Computed values

amorphous SiO2 with one OH group to six Si (modelled as Si36O75H6), reaction Si-OH + HCl → Si-Cl + H2O of one molecule with one Si-OH bond, at one 1.62 Å bond picked for a low transition state, with the attacked Si bonded to 4 O, and the leaving O to 1 H and 1 Si at an angle of 118° to the bond, before the molecule comes; r2SCAN+rVV10 (remark: the glass is a bond-switching model); Bader charge on the attacked Si atom: 3.25 e; Bader charge q(O) of the leaving atom: -1.46 e
amorphous InGaZnO<sub>4</sub> (a-InGaZnO<sub>4</sub>), O atom (bonded to 2 In, 1 Ga and 1 Zn; 3.47 Å from the defect) at an O vacancy (charge 0; the missing O was bonded to 2 In and 1 Zn; nearest metals Zn at 1.7 Å, In at 1.8 Å, In at 2.2 Å, Zn at 2.7 Å and Zn at 3.1 Å); LAK on r2SCAN geometries (remark: such values missed their lab check; a learned potential made the glass); ¹⁷O C_Q: -2.83 MHz